## O_i near the SiO2/Si0.75Ge0.25(110) interface, Si0.75Ge0.25 coherently strained to Si, 1.8 Å into Si0.75Ge0.25 from interface 1, Si coordination 2 (charge 0) and 2 (charge -2)
DFT-HSE06 results
remark: one site in one model; one charge is only metastable; this method missed its lab check
(0/-1) charge transition level above the VBM of Si0.75Ge0.25: 2.54 eV
depth of the (0/-1) level below the Si0.75Ge0.25 conduction band minimum: -1.64 eV
0/-1 CTL referenced to the VBM of amorphous SiO2: 6.35 eV
(0/-1) charge transition level below the CBM of amorphous SiO2: 1.12 eV
(0/-2) charge transition level above the VBM of Si0.75Ge0.25: 1.89 eV
depth of the (0/-2) level below the Si0.75Ge0.25 conduction band minimum: -1.00 eV

## bixbyite In2O3 (Ia-3), Al on In's site next to Mg on In's site, charge 0, spin 1/2, on the In site with 6 O at a mean 2.18 Å and the In site with 6 O at a mean 2.19 Å, about C1 symmetry, nucleus: Al with 6 O at 1.92 to 2.02 Å, part of the defect, 1.97 Å from the atom with the most spin
DFT-HSE06 results
remark: a lower, rearranged state exists; the isotropic part lacks core polarization
a_iso(²⁷Al): -21.7 MHz
b(²⁷Al) = (A∥ − A_iso)/2: 0.85 MHz

## bare Ta(110), C atom (in C2H5; bonded to 3 H and C, and to Ta of the surface) of reacted GaEt3 (split into C2H5Ga (on Ta), C2H5 (on Ta), C2H4 (on Ta) and H (on Ta)), coverage 0.81 per nm²
r2SCAN+rVV10 results
remark: other products may be lower
minimum bond distance r_min(C–H): 1.09 Å
distance from C to its farthest bonded H neighbor: 1.15 Å
bond length d(C-C): 1.53 Å
distance from adsorbate C to the bonded surface Ta atom: 2.58 Å
height relative to the topmost heavy atom of the surface before adsorption: 2.7 Å

## gas-phase abstraction Sc(Me-amd)Cp2 + CH3 → Sc(CH3NC(CH2)NCH3)Cp2 + CH4, Me-amd: N,N'-dimethylacetamidinate
ωB97X-D3(BJ) results
charge on Sc in the first product from Hirshfeld population analysis: 0.42 e
length of the newly formed C–H bond in the second product: 1.10 Å
Mayer bond order of the new C-H bond in the second product: 1.00
Hirshfeld atomic charge of C in the second reaction product: -0.17 e

## IrCl(CO)3* → IrCl(CO)2* + CO* on Al/Ir-terminated IrAl(110) with 15.6 Ir/nm² preadsorbed, A = 1.02 nm²
rev-vdW-DF2 results
remark: this method missed its lab check on clean surfaces' barriers; it may split as it lands; the barrier may be far too high, as the path may not begin at the reactant's lowest pose
activation energy from the adsorbed reactant: 0.63 eV

## gaseous Al(iPr)2, name: diisopropylaluminium
binary-encounter-Bethe (BEB) theory on G0W0 levels//ωB97X-D3(BJ) results
remark: not checked against measurements
electron-impact ionization rate constant (Maxwellian EEDF, Te = 2 eV): 1.1e-15 m³/s
electron-impact ionization rate constant (Maxwellian EEDF, Te = 3 eV): 6.7e-15 m³/s
electron-impact ionization rate constant (Maxwellian EEDF, Te = 5 eV): 3.7e-14 m³/s
electron-impact ionization rate constant (Maxwellian EEDF, Te = 10 eV): 1.7e-13 m³/s

## the reaction SiF4* → SiF3* + F* on Pt(111)
RPBE//rev-vdW-DF2 results
remark: not checked against measurements
ΔE_rxn (species adsorbed separately): 1.28 eV

## Cu2Al3 (P-3m1), point defect C_i, after kicking one copper atom out of its site
LAK + defect scattering theory results
remark: not checked against measurements; less reliable, as a host atom has left its site
orientationally averaged specific residual resistivity (dilute limit): 39.1 μΩ cm per at.%

## AlAs (F-43m) with Se on 6.25% of the As sites (1.4×10²¹ cm⁻³), periodic array of neutral dopants, at the undoped r2SCAN lattice, no spin-orbit coupling
HSE06 on r2SCAN geometries results
remark: not checked against measurements
ratio of doped to pristine band group velocity at the Fermi level, with supercell folding corrected for: 1.03
band-unfolding weight on the Fermi surface: 97 %
Se-derived fraction of the band at the Fermi level EF: 4.2 %
projected weight of the undoped band on the atom to be replaced, at the Fermi surface: 2.2 %

## interstitial H in amorphous SnO2, 156-atom sample no. 3
DFT-HSE06 results
remark: a learned potential made the glass; the activation energy is too high, to judge by measurements on In-Ga-Zn oxides
long-range migration barrier from the lowest-energy site, charge state +1: 1.20 eV

## H2 adsorbed on the Al-terminated Al3Ta(110) surface pre-covered by 6.5 I nm⁻², A = 1.4 nm²
rev-vdW-DF2 results
remark: the layer has a lower arrangement that the search missed
internal H-H bond length of the adsorbate: 0.75 Å

## SiH2I2 adsorbed on Ni/Si-terminated NiSi(111) precovered with 1.9 Me-amd per nm², 1.54 nm² cell, Me-amd: N,N'-dimethylacetamidinate
rev-vdW-DF2 results
remark: this method missed its lab check on clean surfaces; a pose with a barely broken bond is lower; an adsorbed state may be short-lived; it may split as it lands; the search may have missed a lower arrangement of the layer; the clean surface's cell may differ in width; it binds differently on the clean surface
change in adsorption energy relative to the clean surface (positive = weaker binding): 0.02 eV